Calculated properties

We ran rev-vdW-DF2 on an ordered monolayer of the amine C10H6F17N (R-NH2 → RNH2*, R = 1H,1H,2H,2H-perfluorodecyl) on clean copper (111) surface (coverage 3.04 molecules nm⁻², 1 per surface cell) and found that its number of gauche bonds in the tails is 0 per cell, its mean number of bonds to the surface is 1 per molecule and its bond length from the molecule's N to the surface's Cu is 2.15 Å. When an ordered monolayer of the thiol C8H18S (R-SH → RS* + ½ H2, R = octyl) on clean tungsten (110) surface (coverage 3.54 molecules nm⁻², 1 per surface cell) is calculated with rev-vdW-DF2, the number of gauche bonds in the tails is 0 per cell, the mean number of bonds to the surface is 4 per molecule and the mean bond length from the molecule's S to the surface's W is 2.63 Å. When an ordered monolayer of the phosphonic acid C11H25O3P (R-PO(OH)2 → RPO3H* + H*, R = undecyl, H* on a surface anion) on bare monoclinic HfO2(001) substrate (coverage 3.79 molecules nm⁻², 1 per surface cell) is calculated with rev-vdW-DF2 (remark: includes a rearrangement of the surface), the number of gauche bonds in the tails is 0 per cell, the mean number of bonds to the surface is 3 per molecule and the mean bond length from the molecule's O to the surface's Hf is 2.28 Å. We ran rev-vdW-DF2 on an ordered monolayer of the thiol C10H5F17S (R-SH → RS* + H*, R = 1H,1H,2H,2H-perfluorodecyl, H* on a surface anion) on bare anatase TiO2(101) (2.07 molecules per nm², 2 per cell) (remark: protons moved, so the layer isn't quite the equation's product) and found that its number of gauche bonds in the tails is 0 per cell, its mean number of bonds to the surface is 1 per molecule and its mean bond length from the molecule's S to the surface's Ti is 2.75 Å. When an ordered monolayer of the thiol C18H38S (R-SH → RS* + H*, R = octadecyl, H* on a surface anion) on bare wurtzite ZnO(10-10) (4.47 molecules per nm², 3 per cell) is calculated with rev-vdW-DF2, the number of gauche bonds in the tails is 0 per cell, the mean number of bonds to the surface is 1.33 per molecule and the mean bond length from the molecule's S to the surface's Zn is 2.33 Å. We ran rev-vdW-DF2 on an ordered monolayer of the carboxylic acid C19H38O2 (R-COOH → RCOO* + ½ H2, R = octadecyl) on clean iridium (111) surface (coverage 5.24 molecules nm⁻², 1 per surface cell) and found that its number of gauche bonds in the tails is 0 per cell, its mean number of bonds to the surface is 2 per molecule and its mean bond length from the molecule's O to the surface's Ir is 2.11 Å. We ran rev-vdW-DF2 on an ordered monolayer of the alkyne C14H26 (R-C≡CH → RCC* + ½ H2, R = dodecyl) on clean ruthenium (0001) surface (coverage 3.97 molecules nm⁻², 1 per surface cell) and found that its number of gauche bonds in the tails is 0 per cell, its mean number of bonds to the surface is 6 per molecule and its mean bond length from the molecule's C to the surface's Ru is 2.18 Å. We ran rev-vdW-DF2 on an ordered monolayer of the alkyne C14H26 (Si-H* + R-C≡CH → Si-CH=CHR*, R = dodecyl) on Si(100)-(2×1), with one H on each dimer atom (3.38 molecules per nm², 2 per cell) and found that its number of gauche bonds in the tails is 0 per cell, its mean number of bonds to the surface is 1 per molecule and its mean bond length from the molecule's C to the surface's Si is 1.88 Å. When an ordered monolayer of the amine C8H19N (R-NH2 → RNH2*, R = octyl) on bare monoclinic ZrO2(-111) substrate (coverage 2.25 molecules nm⁻², 1 per surface cell) is calculated with rev-vdW-DF2, the number of gauche bonds in the tails is 0 per cell, the mean number of bonds to the surface is 1 per molecule and the bond length from the molecule's N to the surface's Zr is 2.41 Å. When an ordered monolayer of the carboxylic acid C5H10O2 (R-COOH → RCOO* + ½ H2, R = butyl) on clean gold (111) surface (coverage 3.92 molecules nm⁻², 2 per surface cell) is calculated with rev-vdW-DF2 (remark: without the herringbone reconstruction), the number of gauche bonds in the tails is 0 per cell, the mean number of bonds to the surface is 2 per molecule and the mean bond length from the molecule's O to the surface's Au is 2.24 Å. When an ordered monolayer of the thiol C8H18S (R-SH → RS* + ½ H2, R = octyl) on pristine TiN(100) (coverage 4.48 molecules nm⁻², 2 per surface cell) is calculated with rev-vdW-DF2, the number of gauche bonds in the tails is 0 per cell, the mean number of bonds to the surface is 2 per molecule and the mean bond length from the molecule's S to the surface's Ti is 2.62 Å. We ran rev-vdW-DF2 on an ordered monolayer of the carboxylic acid C13H23F3O2 (R-COOH → RCOO* + H*, R = 12,12,12-trifluorododecyl, H* on a surface anion) on pristine Cu2O(111) (coverage 2.15 molecules nm⁻², 2 per surface cell) (remark: a non-stoichiometric surface may be more stable; protons moved, so the layer isn't quite the equation's product; includes a rearrangement of the surface) and found that its number of gauche bonds in the tails is 0 per cell, its mean number of bonds to the surface is 1 per molecule and its mean bond length from the molecule's O to the surface's Cu is 1.87 Å. When an ordered monolayer of the silanetriol C12H25F3O3Si (O-H* + R-Si(OH)3 → O-Si(OH)2R* + H2O, R = 12,12,12-trifluorododecyl) on α-quartz SiO2(0001) with 9.7 geminal silanols per nm² (4.87 molecules per nm², 1 per cell) is calculated with rev-vdW-DF2 (remark: the silanes aren't cross-linked; includes a rearrangement of the surface), the number of gauche bonds in the tails is 0 per cell, the mean number of bonds to the surface is 1 per molecule and the bond length from the molecule's Si to the surface's O is 1.64 Å. We ran rev-vdW-DF2 on an ordered monolayer of the carboxylic acid C13H26O2 (R-COOH → RCOO* + ½ H2, R = dodecyl) on bare Ag(111) (3.97 molecules per nm², 2 per cell) and found that its number of gauche bonds in the tails is 0 per cell, its mean number of bonds to the surface is 3 per molecule and its mean bond length from the molecule's O to the surface's Ag is 2.37 Å. When an ordered monolayer of the thiol C4H10S (R-SH → RS* + ½ H2, R = butyl) on clean rhodium (111) surface (coverage 4.02 molecules nm⁻², 1 per surface cell) is calculated with rev-vdW-DF2, the number of gauche bonds in the tails is 0 per cell, the mean number of bonds to the surface is 3 per molecule and the mean bond length from the molecule's S to the surface's Rh is 2.49 Å. When an ordered monolayer of the phosphonic acid C8H19O3P (R-PO(OH)2 → RPO3H* + ½ H2, R = octyl) on clean cobalt (0001) surface (coverage 3.17 molecules nm⁻², 1 per surface cell) is calculated with rev-vdW-DF2, the number of gauche bonds in the tails is 0 per cell, the mean number of bonds to the surface is 2 per molecule and the mean bond length from the molecule's O to the surface's Co is 2.00 Å. We ran rev-vdW-DF2 on an ordered monolayer of the sulfonic acid C18H38O3S (R-SO3H → RSO3* + H*, R = octadecyl, H* on a surface anion) on bare monoclinic WO3(001) substrate (coverage 3.69 molecules nm⁻², 2 per surface cell) and found that its number of gauche bonds in the tails is 0 per cell, its mean number of bonds to the surface is 1 per molecule and its mean bond length from the molecule's O to the surface's W is 2.09 Å. When an ordered monolayer of the phosphonic acid C11H25O3P (R-PO(OH)2 → RPO3H* + H*, R = undecyl, H* on a surface anion) on bare α-Al2O3(0001) (3.41 molecules per nm², 2 per cell) is calculated with rev-vdW-DF2 (remark: protons moved, so the layer isn't quite the equation's product; includes a rearrangement of the surface), the number of gauche bonds in the tails is 0 per cell, the mean number of bonds to the surface is 2 per molecule and the mean bond length from the molecule's O to the surface's Al is 1.79 Å. When an ordered monolayer of the thiol C8H18S (R-SH → RS* + ½ H2, R = octyl) on clean molybdenum (110) surface (coverage 4.09 molecules nm⁻², 2 per surface cell) is calculated with rev-vdW-DF2, the number of gauche bonds in the tails is 0 per cell, the mean number of bonds to the surface is 3.5 per molecule and the mean bond length from the molecule's S to the surface's Mo is 2.52 Å. When an ordered monolayer of the phosphonic acid C12H27O3P (R-PO(OH)2 → RPO3H* + ½ H2, R = dodecyl) on clean tantalum (110) surface (coverage 3.72 molecules nm⁻², 2 per surface cell) is calculated with rev-vdW-DF2, the number of gauche bonds in the tails is 0 per cell, the mean number of bonds to the surface is 2.5 per molecule and the mean bond length from the molecule's O to the surface's Ta is 2.21 Å.